crystal & symmetry & system & functional & remark & result \\
\hline
Cu$_{0.508}$Ir$_{0.492}$ & Fm-3m, no. 225 & configurationally random alloy & r²SCAN & - & average Ir–Ir nearest-neighbor distance 2.65 Å; average nearest-neighbor distance d(Ir–Cu) 2.65 Å; average Cu–Cu nearest-neighbor distance 2.62 Å \\
Ba$_{0.743}$Sr$_{0.257}$O$_2$ & I4/mmm, no. 139 & configurationally random alloy & r²SCAN & - & average nearest-neighbor distance d(Sr–O) 2.69 Å; average nearest-neighbor distance d(Ba–O) 2.77 Å \\
Ru$_{0.062}$Zr$_{0.938}$O$_2$ & P2$_1$/c, no. 14 & configurationally random alloy & r²SCAN & - & average nearest-neighbor distance d(Zr–O) 2.16 Å; average nearest-neighbor distance d(Ru–O) 2.15 Å \\
MnPt0.25Ir0.75 & P4/mmm & random alloy & r²SCAN & - & average nearest-neighbor distance d(Mn–Pt) 2.68 Å; average nearest-neighbor distance d(Mn–Ir) 2.66 Å; average Pt–Pt nearest-neighbor distance 2.78 Å; average nearest-neighbor distance d(Pt–Ir) 2.77 Å; average Ir–Ir nearest-neighbor distance 2.75 Å \\
Ni$_{0.25}$Pd$_{0.75}$Te$_2$ & P-3m1, no. 164 & configurationally random alloy & r2SCAN+rVV10 & - & average nearest-neighbor distance d(Pd–Te) 2.71 Å; average nearest-neighbor distance d(Ni–Te) 2.59 Å \\
CaRh$_{0.5}$V$_{1.5}$O$_4$ & P2$_1$/c, no. 14 & configurationally random alloy & r2SCAN+U & - & average nearest-neighbor distance d(V–O) 2.04 Å; average nearest-neighbor distance d(Rh–O) 2.07 Å \\
LaPd$_{0.5}$Cu$_{1.5}$Si$_2$ & I4/mmm, no. 139 & configurationally random alloy & r²SCAN & - & average nearest-neighbor distance d(Cu–Si) 2.44 Å; average nearest-neighbor distance d(Pd–Si) 2.47 Å \\
Sr2Ru0.267Rh0.733O4 & I4/mmm & random alloy & r²SCAN & - & average nearest-neighbor distance d(Ru–O) 1.95 Å; average nearest-neighbor distance d(Rh–O) 2.00 Å \\
Sb1.5Rh0.5Te3 & R-3m & random alloy & r2SCAN+rVV10 & - & average nearest-neighbor distance d(Sb–Te) 3.08 Å; average nearest-neighbor distance d(Rh–Te) 2.72 Å \\
Sc$_2$Ge$_{1.8}$Si$_{0.2}$O$_7$ & C2/m, no. 12 & configurationally random alloy & r²SCAN & - & average nearest-neighbor distance d(Ge–O) 1.75 Å; average nearest-neighbor distance d(Si–O) 1.63 Å \\
Sn$_{0.256}$Mo$_{0.744}$S$_2$ & R3m, no. 160 & configurationally random alloy & r2SCAN+rVV10 & The semilocal gap was 0.12 eV narrower at other k-points than at the end members' valleys, so the gap is too wide by about that & average nearest-neighbor distance d(Mo–S) 2.42 Å; average nearest-neighbor distance d(Sn–S) 2.58 Å \\
InN$_{0.033}$P$_{0.967}$ & P6$_3$mc, no. 186 & configurationally random alloy & r2SCAN+rVV10 & - & average nearest-neighbor distance d(In–P) 2.55 Å; average nearest-neighbor distance d(In–N) 2.23 Å \\
B$_{0.033}$Ga$_{0.967}$P & P6$_3$mc, no. 186 & configurationally random alloy & r²SCAN & - & average nearest-neighbor distance d(Ga–P) 2.36 Å; average nearest-neighbor distance d(B–P) 2.06 Å \\
Mg$_{0.5}$Co$_{0.5}$CrO$_4$ & Cmcm, no. 63 & configurationally random alloy & r2SCAN+U & - & average nearest-neighbor distance d(Co–O) 2.08 Å; average nearest-neighbor distance d(Mg–O) 2.09 Å \\
Hf2Si0.75Ni0.25 & I4/mcm & random alloy & r²SCAN & - & average nearest-neighbor distance d(Hf–Si) 2.78 Å; average nearest-neighbor distance d(Hf–Ni) 2.77 Å; average Si–Si nearest-neighbor distance 2.63 Å; average nearest-neighbor distance d(Si–Ni) 2.57 Å; average Ni–Ni nearest-neighbor distance 2.51 Å \\
Ca$_{0.369}$Ba$_{0.631}$O & Fm-3m, no. 225 & configurationally random alloy & r²SCAN & - & average nearest-neighbor distance d(Ba–O) 2.73 Å; average nearest-neighbor distance d(Ca–O) 2.54 Å \\
Nb$_3$SiB & P4/mbm, no. 127 & configurationally random alloy & r²SCAN & - & average Si–Si nearest-neighbor distance 2.31 Å; average nearest-neighbor distance d(Si–B) 2.16 Å; average B–B nearest-neighbor distance 1.96 Å \\
AgAl$_{0.75}$In$_{0.25}$Te$_2$ & I-42d, no. 122 & configurationally random alloy & r2SCAN+rVV10 & - & average nearest-neighbor distance d(In–Te) 2.79 Å; average nearest-neighbor distance d(Al–Te) 2.63 Å \\
Zn0.255Cd0.745S & F-43m & random alloy & r²SCAN & - & average nearest-neighbor distance d(Zn–S) 2.36 Å; average nearest-neighbor distance d(Cd–S) 2.54 Å \\
AgGa0.9In0.1O2 & R-3m & random alloy & r²SCAN & - & average nearest-neighbor distance d(Ga–O) 2.00 Å; average nearest-neighbor distance d(In–O) 2.14 Å \\
Al0.5Mn0.5B2 & P6/mmm & random alloy & r²SCAN & - & average nearest-neighbor distance d(Al–B) 2.36 Å; average nearest-neighbor distance d(Mn–B) 2.37 Å \\
Zr$_{0.75}$Y$_{0.25}$B$_{12}$ & Fm-3m, no. 225 & configurationally random alloy & r²SCAN & - & average nearest-neighbor distance d(Zr–B) 2.75 Å; average nearest-neighbor distance d(Y–B) 2.77 Å \\
Ga$_{0.375}$In$_{0.625}$Se & P-6m2, no. 187 & configurationally random alloy & r2SCAN+rVV10 & - & average In–In nearest-neighbor distance 2.76 Å; average nearest-neighbor distance d(In–Ga) 2.62 Å; average nearest-neighbor distance d(In–Se) 2.64 Å; average Ga–Ga nearest-neighbor distance 2.47 Å; average nearest-neighbor distance d(Ga–Se) 2.47 Å \\
SrAs$_{0.5}$Ru$_{1.5}$O$_6$ & P-31m, no. 162 & configurationally random alloy & r²SCAN & - & average nearest-neighbor distance d(Ru–O) 1.94 Å; average nearest-neighbor distance d(As–O) 1.85 Å \\
AgAl$_{0.767}$Ga$_{0.233}$O$_2$ & R-3m, no. 166 & configurationally random alloy & r²SCAN & - & average nearest-neighbor distance d(Ga–O) 1.98 Å; average nearest-neighbor distance d(Al–O) 1.92 Å \\
Ce$_{0.05}$Zr$_{0.95}$O$_2$ & P2$_1$/c, no. 14 & configurationally random alloy & r²SCAN & - & average nearest-neighbor distance d(Zr–O) 2.17 Å; average nearest-neighbor distance d(Ce–O) 2.27 Å \\
CuSc$_{0.767}$Al$_{0.233}$O$_2$ & P6$_3$/mmc, no. 194 & configurationally random alloy & r²SCAN & - & average nearest-neighbor distance d(Al–O) 1.95 Å; average nearest-neighbor distance d(Sc–O) 2.11 Å \\
ZnSiP$_{1.781}$As$_{0.219}$ & I-42d, no. 122 & configurationally random alloy & r²SCAN & - & average nearest-neighbor distance d(Zn–As) 2.43 Å; average nearest-neighbor distance d(Zn–P) 2.36 Å; average nearest-neighbor distance d(Si–As) 2.34 Å; average nearest-neighbor distance d(Si–P) 2.26 Å \\
Ru$_{0.067}$Al$_{0.933}$P & F-43m, no. 216 & configurationally random alloy & r²SCAN & - & average nearest-neighbor distance d(Al–P) 2.37 Å; average nearest-neighbor distance d(Ru–P) 2.28 Å \\
Sc$_{1.8}$Lu$_{0.2}$Si$_2$O$_7$ & C2/m, no. 12 & configurationally random alloy & r²SCAN & - & average nearest-neighbor distance d(Lu–O) 2.21 Å; average nearest-neighbor distance d(Sc–O) 2.13 Å \\
BAs$_{0.246}$P$_{0.754}$ & F-43m, no. 216 & configurationally random alloy & r²SCAN & - & average nearest-neighbor distance d(B–P) 1.97 Å; average nearest-neighbor distance d(B–As) 2.05 Å \\
Mg$_{0.636}$Pb$_{0.364}$S & Fm-3m, no. 225 & configurationally random alloy & r2SCAN+rVV10 & - & average nearest-neighbor distance d(Pb–S) 2.90 Å; average nearest-neighbor distance d(Mg–S) 2.69 Å \\